{"compound": "fluorine-passivated wurtzite ZnO(10-10) with 11.9 fluorine atoms per nm²", "system": "ligand transfer F* + WCl6 → Cl* + WFCl5, which hands Cl to a top Zn atom (originally bonded to 4 F and 1 O), surface area of 1.34 nm² per cell", "method": "r2SCAN+rVV10", "remark": "the surface is metastable, as it has a lower form", "product-state length of the new Cl-Zn bond [angstrom]": 2.29}